| formula | symmetry | functional | remark | energy relative to the C2/c structure [meV/atom] |
|---|---|---|---|---|
| KAlTe2 | Cccm | r²SCAN+D3(BJ) | doubtful: it includes the strain energy of another functional's geometry | 28.88 |
| arsenic monosulfide | P6_3/mmc, no. 194 | MACE-MPA-0 (machine-learned potential) | doubtful: it includes the strain energy of another functional's geometry | 418.8 |